Q: What does r2SCAN meta-GGA give for a Zn atom (bonded to 4 O; 2.31 Å from the defect) at an O vacancy (charge 0; the missing O was bonded to 1 In, 1 Ga and 1 Zn; nearest metals In at 2.3 Å, Zn at 2.3 Å, Ga at 2.6 Å, Ga at 2.6 Å and Zn at 3.2 Å) in amorphous In-Ga-Zn-O (In:Ga:Zn = 1:4:1) (remark: not checked against measurements; a learned potential made the glass; it may ionize in a larger cell; includes a lasting rearrangement of the glass; with the core hole its sign may differ)?
A: The initial-state contribution to the Zn 1s binding energy shift from the average over Zn atoms in the defect-free film is 0.09 eV and the initial-state zinc 1s core-electron binding energy minus that of the same atom without the defect is -0.41 eV.

Task: estimate the r2SCAN meta-GGA result for a Zn atom (bonded to 4 O; 3.44 Å from the defect) (the higher in shift of 2 such) at interstitial H (charge -1; as H on metal; nearest metals Ga at 1.6 Å, In at 2.1 Å, Zn at 2.9 Å, Zn at 3.4 Å and Zn at 3.4 Å) in amorphous In-Ga-Zn-O (In:Ga:Zn = 1:2:1) (remark: not checked against measurements; a learned potential made the glass; usually not the lowest form at this charge; includes a lasting rearrangement of the glass; without the cell's charged background, about 0.2 eV higher per unit of positive charge; with the core hole its sign may differ).
Answer: initial-state contribution to the Zn 1s binding energy shift from the average over Zn atoms in the defect-free film 0.28 eV and initial-state zinc 1s core-electron binding energy minus that of the same atom without the defect -0.05 eV

Task: estimate the r2SCAN meta-GGA result for a Zn atom (bonded to 4 O; 3.48 Å from the defect) at interstitial H (charge -1; as H on metal; nearest metals In at 1.8 Å, In at 1.9 Å, Zn at 2.6 Å, In at 3.2 Å and Zn at 3.5 Å) in amorphous oxide of In and Zn in the atomic ratio 2:1 (remark: not checked against measurements; a learned potential made the glass; usually not the lowest form at this charge; without the cell's charged background, about 0.2 eV higher per unit of positive charge; with the core hole its sign may differ).
Answer: initial-state contribution to the Zn 1s binding energy shift from the average over Zn atoms in the defect-free film -0.39 eV and initial-state zinc 1s core-electron binding energy minus that of the same atom without the defect 0.11 eV

Q: What does r2SCAN meta-GGA give for a Zn atom (bonded to 4 O; 3.65 Å from the defect) at an O vacancy holding one H (charge -1; as H on metal; the missing O was bonded to 2 Ga and 1 Zn; nearest metals Ga at 1.5 Å, Ga at 1.5 Å, Zn at 2.0 Å, Zn at 3.8 Å and In at 3.8 Å) in amorphous InGaZnO4 (a-InGaZnO4) (remark: not checked against measurements; a learned potential made the glass; metals trap two of the electrons, and in HSE06 such forms are almost never as stable as charge +1; without the cell's charged background, about 0.2 eV higher per unit of positive charge; with the core hole its sign may differ)?
A: The initial-state contribution to the Zn 1s binding energy shift from the average over Zn atoms in the defect-free film is -0.19 eV and the initial-state zinc 1s core-electron binding energy minus that of the same atom without the defect is -0.07 eV.

Q: What does r2SCAN meta-GGA give for a Zn atom (bonded to 4 O; 3.51 Å from the defect) at interstitial H (charge -1; as H on metal; nearest metals Zn at 1.7 Å, Zn at 1.8 Å, In at 3.0 Å, Ga at 3.0 Å and In at 3.2 Å) in amorphous In-Ga-Zn-O (In:Ga:Zn = 2:1:2) (remark: not checked against measurements; a learned potential made the glass; usually not the lowest form at this charge; without the cell's charged background, about 0.2 eV higher per unit of positive charge; with the core hole its sign may differ)?
A: The initial-state contribution to the Zn 1s binding energy shift from the average over Zn atoms in the defect-free film is -0.07 eV and the initial-state zinc 1s core-electron binding energy minus that of the same atom without the defect is 0.00 eV.

Q: What does r2SCAN meta-GGA give for a Zn atom (bonded to 3 O; to 4 O without the defect; 1.78 Å from the defect) at an O vacancy (charge 0; the missing O was bonded to 1 Ga and 3 Zn; nearest metals Ga at 1.6 Å, Zn at 1.7 Å, Zn at 1.8 Å, Zn at 2.7 Å and Zn at 3.0 Å) in amorphous In-Ga-Zn-O (In:Ga:Zn = 1:3:6) (remark: not checked against measurements; a learned potential made the glass; with the core hole its sign may differ)?
A: The initial-state contribution to the Zn 1s binding energy shift from the average over Zn atoms in the defect-free film is 0.76 eV and the initial-state zinc 1s core-electron binding energy minus that of the same atom without the defect is 0.47 eV.

Task: estimate the r2SCAN meta-GGA result for a Zn atom (bonded to 4 O; 2.80 Å from the defect) at interstitial H (charge +1; as a hydroxyl; nearest metals Zn at 2.5 Å, Zn at 2.5 Å, Zn at 2.5 Å, Zn at 2.6 Å and Zn at 2.8 Å) in amorphous In-Ga-Zn-O (In:Ga:Zn = 5:1:6) (remark: not checked against measurements; a learned potential made the glass; includes a lasting rearrangement of the glass; without the cell's charged background, about 0.2 eV higher per unit of positive charge; with the core hole its sign may differ).
Answer: initial-state contribution to the Zn 1s binding energy shift from the average over Zn atoms in the defect-free film 0.17 eV and initial-state zinc 1s core-electron binding energy minus that of the same atom without the defect -0.03 eV

Q: What does r2SCAN meta-GGA give for a Zn atom (neighbours O at 1.95, 1.99 and 2.07 Å; H at 1.62 Å; nearest metal Zn at 2.74 Å; 1.62 Å from the defect) at an O vacancy with one H 3.2 Å away (charge -1; as H on metal; the missing O was bonded to 4 Zn; the metals nearest to the vacant site are Zn at 1.5 Å, Zn at 1.6 Å, Zn at 2.0 Å, Zn at 2.7 Å and Zn at 3.2 Å) in amorphous oxide of In and Zn in the atomic ratio 1:3 (remark: not checked against measurements; a learned potential made the glass; it may ionize in a larger cell; metals trap two of the electrons, and in HSE06 such forms are almost never as stable as charge +1; without the cell's charged background, about 0.2 eV higher per unit of positive charge; with the core hole its sign may differ)?
A: The initial-state contribution to the Zn 1s binding energy shift from the average over Zn atoms in the defect-free film is 0.58 eV and the initial-state zinc 1s core-electron binding energy minus that of the same atom without the defect is 0.47 eV.

Task: estimate the r2SCAN meta-GGA result for a Zn atom (bonded to 4 O; 3.06 Å from the defect) at interstitial H (charge -1; as a hydroxyl; nearest metals Zn at 2.5 Å, Ga at 2.5 Å, Zn at 2.5 Å, Ga at 2.6 Å and Ga at 3.0 Å) in amorphous oxide of Ga and Zn in the atomic ratio 1:1 (remark: not checked against measurements; a learned potential made the glass; metals trap two of the electrons; includes a lasting rearrangement of the glass; without the cell's charged background, about 0.2 eV higher per unit of positive charge; with the core hole its sign may differ).
Answer: initial-state contribution to the Zn 1s binding energy shift from the average over Zn atoms in the defect-free film -0.10 eV and initial-state zinc 1s core-electron binding energy minus that of the same atom without the defect 0.13 eV

Q: What does r2SCAN meta-GGA give for a Zn atom (neighbours O at 1.98, 1.98 and 2.00 Å; H at 1.69 Å; nearest metal Zn at 2.92 Å; 1.69 Å from the defect) at an O vacancy holding two H (charge +2; as one H on metal and a hydroxyl; the missing O was bonded to 2 In and 2 Zn; nearest metals Zn at 1.9 Å, Zn at 1.9 Å, In at 2.6 Å, In at 2.9 Å and Zn at 3.3 Å) in amorphous oxide of In and Zn in the atomic ratio 1:5 (remark: not checked against measurements; a learned potential made the glass; without the cell's charged background, about 0.2 eV higher per unit of positive charge; with the core hole its sign may differ)?
A: The initial-state contribution to the Zn 1s binding energy shift from the average over Zn atoms in the defect-free film is 0.40 eV and the initial-state zinc 1s core-electron binding energy minus that of the same atom without the defect is 0.57 eV.

Task: estimate the r2SCAN meta-GGA result for a Zn atom (bonded to 3 O; to 4 O without the defect; 2.19 Å from the defect) at an O vacancy holding one H (charge -1; as H on metal; the missing O was bonded to 5 Zn; nearest metals Zn at 1.8 Å, Zn at 1.9 Å, Zn at 2.1 Å, Zn at 2.2 Å and Zn at 2.3 Å) in amorphous oxide of In and Zn in the atomic ratio 1:2 (remark: not checked against measurements; a learned potential made the glass; it may ionize in a larger cell; metals trap two of the electrons, and in HSE06 such forms are almost never as stable as charge +1; without the cell's charged background, about 0.2 eV higher per unit of positive charge; with the core hole its sign may differ).
Answer: initial-state contribution to the Zn 1s binding energy shift from the average over Zn atoms in the defect-free film 0.70 eV and initial-state zinc 1s core-electron binding energy minus that of the same atom without the defect 0.46 eV

Q: What does r2SCAN meta-GGA give for a Zn atom (bonded to 4 O; 3.14 Å from the defect) at interstitial H (charge -1; as a hydroxyl; nearest metals Zn at 2.4 Å, Zn at 2.6 Å, Zn at 2.6 Å, Zn at 2.6 Å and Zn at 2.7 Å) in amorphous oxide of Ga and Zn in the atomic ratio 1:2 (remark: not checked against measurements; a learned potential made the glass; metals trap two of the electrons, and in HSE06 such forms are almost never as stable as charge +1; includes a lasting rearrangement of the glass; without the cell's charged background, about 0.2 eV higher per unit of positive charge; with the core hole its sign may differ)?
A: The initial-state contribution to the Zn 1s binding energy shift from the average over Zn atoms in the defect-free film is 0.02 eV and the initial-state zinc 1s core-electron binding energy minus that of the same atom without the defect is -0.02 eV.